Q: What does HSE06 give for Be on Al's site next to C on N's site in wurtzite AlN (space group P63mc) (charge +1, spin 1/2, about Cs symmetry, nucleus: N with 1 C at 1.53 Å, 1 Be at 1.68 Å and 2 Al at 2.02 Å, 1.53 Å from the atom with the most spin) (remark: this charge is never the stable one)?
A: The p-orbital spin population in the atom's PAW sphere is 0.075 electrons.

Q: What does HSE06 give for N on O's site next to Sr on Zr's site in monoclinic ZrO2 (space group P21/c) (charge +2, spin 1/2, on the O site with 3 Zr at a mean 2.09 Å, about C1 symmetry, nucleus: O with 1 N at 1.34 Å and 3 Zr at 2.29 to 2.61 Å, 1.34 Å from the atom with the most spin)?
A: The p-orbital spin population in the atom's PAW sphere is 0.137 electrons.

Q: What does HSE06 give for the C_{O}–C_{O} pair in α-aluminium oxide (space group R-3c, no. 167) (charge +1, spin 1/2, about C1 symmetry, nucleus: O with 4 Al at 1.84 to 1.98 Å, 3.74 Å from the atom with the most spin)?
A: The p-orbital spin population in the atom's PAW sphere is 0.014 electrons.

Task: estimate the HSE06 result for the Ti_{Hf}–Lu_{Hf} pair in m-hafnium dioxide (charge +2, spin 3/2, about C1 symmetry, nucleus: O with 1 Ti at 2.12 Å and 2 Hf at 2.24 to 2.29 Å, with the most spin).
Answer: p-orbital spin population in the atom's PAW sphere 0.676 electrons

Q: What does HSE06 give for Cd_{Ga} in β-gallia (space group C2/m, no. 12) (charge 0, spin 1/2, on the Ga site with 6 O at a mean 2.00 Å, about C1 symmetry, nucleus: O with 2 Ga at 1.81 to 1.90 Å and 1 Cd at 2.17 Å, 3.42 Å from the atom with the most spin)?
A: The p-orbital spin population in the atom's PAW sphere is 0.048 electrons.

Task: estimate the HSE06 result for Rh_{i} in beta-silicon nitride (space group P63/m, no. 176) (charge -2, spin 1/2, about C3h symmetry, nucleus: N with 3 Si at 1.71 to 1.77 Å, 2.96 Å from the atom with the most spin, mean of 6 alike) (remark: this charge is never the stable one).
Answer: p-orbital spin population in the atom's PAW sphere 0.018 electrons

Task: estimate the HSE06 result for the S_{N}–Ca_{Ga} pair in wurtzite gallium(III) nitride (charge +1, spin 1/2, about Cs symmetry, nucleus: N with 4 Ga at 1.92 to 1.96 Å, 2.86 Å from the atom with the most spin, mean of 2 alike).
Answer: p-orbital spin population in the atom's PAW sphere 0.044 electrons

Q: What does HSE06 give for Ge on La's site next to Si on La's site in hexagonal La2O3 (space group P-3m1) (charge +1, spin 1/2, about C1 symmetry, nucleus: O with 1 Ge at 1.80 Å and 3 La at 2.51 to 2.72 Å, 1.8 Å from the atom with the most spin, mean of 2 alike) (remark: this charge is never the stable one)?
A: The p-orbital spin population in the atom's PAW sphere is 0.081 electrons.

Q: What does HSE06 give for the H_{i}–Al_{Y} pair in bixbyite yttrium(III) oxide (charge +2, spin 1/2, on the Y site with 6 O at a mean 2.28 Å, about C1 symmetry, nucleus: O with 1 Al at 1.82 Å and 3 Y at 2.37 to 2.60 Å, 2.83 Å from the atom with the most spin)?
A: The p-orbital spin population in the atom's PAW sphere is 0.045 electrons.

Q: What does HSE06 give for Al on Si's site in ZrSiO4 (space group I41/amd) (charge 0, spin 1/2, about Cs symmetry, nucleus: O with 1 Al at 1.82 Å and 2 Zr at 2.22 to 2.36 Å, with the most spin) (remark: a lower, rearranged state exists)?
A: The p-orbital spin population in the atom's PAW sphere is 0.675 electrons.

Q: What does HSE06 give for the K_{i}–C_{Si} pair in quartz (silicon dioxide) (space group P3221, no. 154) (charge 0, spin 1/2, about C1 symmetry, nucleus: O with 1 C at 1.31 Å and 1 Si at 1.62 Å, 1.31 Å from the atom with the most spin)?
A: The p-orbital spin population in the atom's PAW sphere is 0.059 electrons.

Q: What does HSE06 give for Mn on Si's site in Si2N2O (space group Cmc21) (charge +1, spin 1, about C1 symmetry, nucleus: N with 1 Mn at 1.75 Å and 2 Si at 1.75 to 1.77 Å, 1.75 Å from the atom with the most spin)?
A: The p-orbital spin population in the atom's PAW sphere is -0.028 electrons.

Task: estimate the HSE06 result for Cr_{Ti} in tetragonal strontium titanium oxide (charge 0, spin 1, about C1 symmetry, nucleus: O with 1 Ti at 1.89 Å, 1 Cr at 1.97 Å and 2 Sr at 2.69 to 2.70 Å, 1.97 Å from the atom with the most spin) (remark: some of the distortion may be the host's own).
Answer: p-orbital spin population in the atom's PAW sphere 0.009 electrons

Task: estimate the HSE06 result for the O_{i}–Zr_{In} pair in cubic indium sesquioxide (charge 0, spin 1/2, on the In site with 6 O at a mean 2.19 Å, about C1 symmetry, nucleus: O with 1 Zr at 2.01 Å, 1 O at 2.09 Å and 1 In at 2.10 Å, part of the defect and with the most spin) (remark: this charge is never the stable one).
Answer: p-orbital spin population in the atom's PAW sphere 0.491 electrons

Task: estimate the HSE06 result for N_{B} in h-boron nitride (space group P63/mmc, no. 194) (at the measured lattice, charge -1, spin 1/2, about Cs symmetry, nucleus: N with 2 N at 1.42 Å, part of the defect and with the most spin) (remark: a lower, rearranged state exists).
Answer: p-orbital spin population in the atom's PAW sphere 0.464 electrons

Task: estimate the HSE06 result for the N_{O}–N_{O} pair in hexagonal germanium oxide (charge -1, spin 1/2, about C1 symmetry, nucleus: O with 2 Ge at 1.73 to 1.77 Å, 2.91 Å from the atom with the most spin) (remark: this charge is never the stable one).
Answer: p-orbital spin population in the atom's PAW sphere 0.012 electrons